First-principles data

A Si atom (in Cl3Si; bonded to 3 Cl, and to S of the surface) of reacted SiCl4 (split into Cl3Si (on S and Zn) and Cl (on Zn)) on bare zinc-blende ZnS(110) (coverage 0.82 per nm²) was studied in PBEsol ΔSCF on r²SCAN+rVV10 geometries (remark: not checked against measurements; other products may be lower), where its Si 2p3/2 binding energy shift relative to Si bonded to 4 Cl in gas-phase SiCl4 equals -2.12 eV.
the reactant complex of the gas-phase protolysis Ru(CH3)Cp(CO)2 + HCOOH → Ru(HCOO)(CH3)(CO)2 + CpH (singlet) was studied in ωB97X-D3(BJ), where its entropy change from the isolated reactants at 298 K and 1 bar equals -152.3 J/(mol K) and its net Hirshfeld charge on the first reactant moiety equals 0.05 e.
the reaction Ni(iPr-dad)2* → Ni(iPr-dad)* + iPr-dad* on Al/Ni-terminated NiAl(110) precovered with 0.6 iPr-dad per nm² (1.64 nm² cell, iPr-dad: 1,4-diisopropyl-1,4-diazabutadiene) was studied in harmonic transition-state theory on rev-vdW-DF2 (remark: this method missed its lab check on clean surfaces' barriers; the path may rise further; any barrier to entering the layer is left out; only an estimate, as no saddle converged; may be too fast, as any rise to the separated fragments isn't counted), where its log10 of the unblocked reaction probability per gas-surface encounter at 300 °C (no blocking by the layer) equals -7.9.
the gas-phase OA reaction Ir(hfac)(CO) + CH3OH ⟶ IrH(CH3O)(hfac)(CO) (hfac: hexafluoroacetylacetonate) was studied in transition-state theory with Eckart tunneling on PBE0-D3(BJ)//ωB97X-D3(BJ) (remark: the same calculation in ωB97M-V missed its lab check on rates; overstated, as the saddle lies below the reactants; may be far slower at low pressure), where its log10 of the bimolecular rate constant in cm³/(molecule·s) at 100 °C (high-pressure limit) equals -9.4, its log10 of the bimolecular rate constant in cm³/(molecule·s) at 200 °C (high-pressure limit) equals -9.5, its log10 of the bimolecular rate constant in cm³/(molecule·s) at 300 °C (high-pressure limit) equals -10.0 and its log10 of the bimolecular rate constant in cm³/(molecule·s) at 400 °C (high-pressure limit) equals -10.6.
The reaction In(CH3)3(g) → In(CH3)2* + CH3* (dissociative adsorption; In(CH3)2 goes to the Sb atom and CH3 to the In atom) at two bonded surface atoms (bare In and bare Sb) on clean InSb(110) (1.80 nm² cell) was studied in r²SCAN+rVV10, where its zero-point energy correction to the adsorption energy before reaction equals 0.05 eV and its zero-point energy correction to the reaction energy from the separated reactants to the product equals 0.04 eV.
The reaction NH2(surface) + 1/2 F2(g) → F(surface) + 1/2 N2(g) + H2(g) on GaN(10-10), with one NH2 on each top Ga and one H on each top N, after replacing 1.0 NH2 per nm² by F (0.99 nm² cell) was studied in r²SCAN+rVV10 (remark: not checked against measurements), where its avg. reaction energy, zero to current coverage equals -2.78 eV.
Pca2₁ HfO2 with Ga on 9.38% and V on 9.38% of the cation sites (unstressed, disorder represented by a single Hf26Ga3V3O64 quasirandom cell) was studied in DFT (LDA) (remark: not checked against measurements; uncertain, as one strain is very soft), where its Hill average of the bulk modulus, KH equals 202 GPa and its GH equals 81 GPa.
Within hybrid DFT (HSE06), the vacancy-Y pair (Va_O–Y_Zr) in HfZrO4 in Pc (chemically ordered alloy, most stable configuration at every charge state) (remark: the supercell may bias an open shell's anisotropy; not checked against measurements) is found to have a ΔEf (q = 0) at a hydrostatic volume change ΔV/V0 = -1.5% of 75 meV, a ΔEf (q = 0) at a hydrostatic volume change ΔV/V0 = +1.5% of -77 meV, a formation energy at -2% (001) biaxial strain relative to the unstrained crystal, q = 0 of 67 meV, a formation energy at +2% (001) biaxial strain relative to the unstrained crystal, q = 0 of -91 meV, a ΔEf (q = 0) at -1% strain under uniaxial stress along [100] of 8 meV and a ΔEf (q = 0) at +1% strain under uniaxial stress along [100] of -9 meV.
Within r²SCAN+rVV10 on rescaled r²SCAN geometries, interstitial Ar in Ti2N in P42/mnm (under 1 bar of Ar, if no compound forms) (remark: not checked against measurements) is found to have a log10 of the argon solubility (atoms per host atom) at 100 °C of -113.4, a log10 of the argon solubility (atoms per host atom) at 400 °C of -65.9 and a log10 of the argon solubility (atoms per host atom) at 800 °C of -43.8.
Within DD-r²SCAN, a vacancy of W in 2H-WSe2 in P63/mmc (net spin 2 μB at charge -2 and 1 μB at charge -3) (remark: the spin is unsure; an unsure charge correction) is found to have an offset ΔQ of the potential energy curve minima for charge states -2 and -3 of 2.02 amu^½ Å and a maximum atomic displacement between charge states -2 and -3 of 0.07 Å.
Within r²SCAN-D4//ωB97X-D3(BJ), the ligand-exchange pathway from BBr3 + TiCl4 to BBr2Cl + TiBrCl3 in the gas phase (remark: not checked against measurements) is found to have a ΔH of reaction at 298 K of -11.5 kJ/mol.
The Ga-Ga pair (Ga_Si–Ga_Si) in alpha-quartz SiO2 in P3221 (charge -1, spin 1/2, about C1 symmetry, nucleus: O with 1 Si at 1.59 Å and 1 Ga at 1.78 Å, 2.84 Å from the atom with the most spin) was studied in DD-PBE0 on HSE06 geometries, where its ¹⁷O isotropic hyperfine coupling constant equals -5.18 MHz, its A_dip(¹⁷O) (A∥ = A_iso + 2A_dip) equals -2.54 MHz, its ¹⁷O quadrupole coupling constant equals -4.90 MHz and its net spin within the atom's Voronoi cell equals 0.012 electrons.
the reaction Co(acac)2* → Co(CH3C(O)CHC(CH2)O)(acac)* + H* on Si-terminated CoSi2(111) precovered with 6.1 Co per nm² (1.49 nm² cell, acac: acetylacetonate) was studied in harmonic transition-state theory on rev-vdW-DF2 (remark: this method missed its lab check on clean surfaces' barriers; may be too fast, as any rise to the separated fragments isn't counted), where its log10 of the forward rate constant in s⁻¹ at 200 °C equals 7.3, its log10 of the forward rate constant in s⁻¹ at 300 °C equals 8.1, its log10 of the forward rate constant in s⁻¹ at 400 °C equals 8.7 and its reactive sticking coefficient at 300 °C (log10) equals 0.0.
Within LAK ΔSCF on r²SCAN geometries, an O atom (neighbours Ga at 1.85 Å (which has 4 O), Zn at 1.87 Å (4 O), Zn at 1.95 Å (4 O); 3.83 Å from the defect) at an O vacancy with one H 4.1 Å away (charge -1; as H on metal; the missing O was bonded to 2 Ga and 1 Zn; the metals nearest to the vacant site are Zn at 1.3 Å, Ga at 1.4 Å, Ga at 2.5 Å, Ga at 3.3 Å and Ga at 3.7 Å) in amorphous Ga-Zn-O with Ga:Zn = 2:1 (remark: not checked against measurements; a learned potential made the glass; metals trap two of the electrons; includes a lasting rearrangement of the glass; without the cell's charged background, about 0.2 eV higher per unit of positive charge) is found to have an O 1s chemical shift in binding energy, referenced to the average of all O sites in the defect-free film of -0.90 eV.
A surface Pt atom (bonded to 9 Pt, and to 2 C of the adsorbate; 0.1 Å above the adsorbate-free surface's top heavy atom; one of 2 alike) beside intact adsorbed aniline on bare Pt(111) (coverage 0.94 per nm²) was studied in r²SCAN+rVV10, where its Pt-Pt bond length (min) equals 2.71 Å, its maximum Pt–Pt bond length equals 3.03 Å, its minimum Pt–C bond distance to the adsorbed species equals 2.14 Å and its longest Pt–C(ads) bond length equals 2.48 Å.
Within PBEsol + harmonic transition-state theory on rescaled r²SCAN geometries and vibrations, migration of the N interstitial in RuTi in Pm-3m (remark: not checked against measurements) is found to have a common logarithm of the diffusion constant in m² s⁻¹ at 100 °C of -32.4, a common logarithm of the diffusion constant in m² s⁻¹ at 400 °C of -20.9, a common logarithm of the diffusion constant in m² s⁻¹ at 800 °C of -15.5, a diffusion Ea (local Arrhenius slope, 400 °C) of 1.92 eV and a common logarithm of the diffusion frequency factor D₀ in m²/s at 400 °C of -6.5.
Within r²SCAN+rVV10, the reaction Cl* + H* → HCl(g) (recombinative desorption) at an adatom and the nearest rest atom (Ge-Cl and Sn-H) on otherwise clean Ge(111)2×2 with adatoms (surface cell area 1.66 nm²) (remark: not checked against measurements) is found to have a ΔE to the non-interacting products (reaction energy) of 1.04 eV, a pre-desorption reaction energy (to adsorbed products) of 0.81 eV and an E_des (product) of 0.23 eV.
Within hybrid DFT (HSE06), a near-interface V_As in a pseudomorphic Al0.25Ga0.75As/GaAs(001) heterostructure (0.7 Å into the GaAs from interface 1, at a site bonded to 4 Ga, Fermi level at the VBM of GaAs, against grey As) (remark: one site in one model; not checked against measurements) is found to have a formation energy (q = +3) of 3.17 eV, a formation energy (q = +2) of 3.26 eV, a formation energy (q = +1) of 3.02 eV, a formation energy (q = 0) of 3.76 eV and a formation energy (q = -1) of 4.36 eV.
OH⁻ attack, with N(CH3)4⁺, on the Si-Si bond of SiH-Si in water, at a corner site of a ten-atom Si cluster capped with H that models a Si(111) surface (with 3 extra water molecules treated explicitly, 1 mol L⁻¹ preassembled etchant, via an associative pathway) was studied in ωB97M-V/SMD//B3LYP-D4 (remark: this method missed its lab check; no saddle was found, so a constrained structure stands in for it), where its ΔEel(TS2, Si–Si cleavage) vs. separated reactants equals -32.3 kJ/mol.
the post-reaction complex for the gas-phase ligand metathesis RhH2Cl + AlH3 → RhH3 + AlH2Cl (total electron spin 0) was studied in PBE0-D3(BJ)//ωB97X-D3(BJ) (remark: not checked against measurements), where its relative enthalpy ΔH at 298 K (isolated reactants taken as zero) equals -297.4 kJ/mol.
SiH2I adsorbed on Si-terminated NbSi2(10-12) precovered with 16.9 Nb per nm² (1.53 nm² surface supercell) was studied in r²SCAN+rVV10//rev-vdW-DF2 (remark: the same calculation in rev-vdW-DF2 missed its lab check on clean surfaces; an adsorbed state may be short-lived; the layer has a lower arrangement that the search missed; the layer is metastable), where its E_form (ref. SiH4(g), HI(g), H2(g)) equals -3.31 eV.
Within PBEsol ΔSCF on r²SCAN geometries, the Si-Be pair (Si_B–Be_B) in h-BN (at the measured lattice, charge 0, atom: N with 1 B at 1.40 Å, 1 Be at 1.56 Å and 1 Si at 1.62 Å, 1.6 Å from the defect) (remark: such values missed their lab check) is found to have a N 1s core-level shift relative to the perfect crystal of -1.32 eV.
Within r²SCAN ΔSCF, the Ti-B pair (Ti_Hf–B_Si) in hafnon (HfSiO4) (charge -1, atom: B with 4 O at 1.48 to 1.52 Å, part of the defect) (remark: such values missed their lab check, which had only other elements) is found to have a B 1s core-level binding energy shift relative to substitutional B on the Si site in charge state -1 of 0.11 eV, a B 1s initial-state CLS vs. B_Si (q = -1) of 0.13 eV and a final-state relaxation contribution to the B 1s BE shift (reference: B on the Si sublattice at charge -1) of -0.02 eV.
Within DFT (r2SCAN), vacancy-mediated migration of Sb in ZrN in Fm-3m (substitutional on the N site, paired with V_N) (remark: not checked against measurements) is found to have an Eb(solute–vacancy), with Eb > 0 for attraction of 0.22 eV.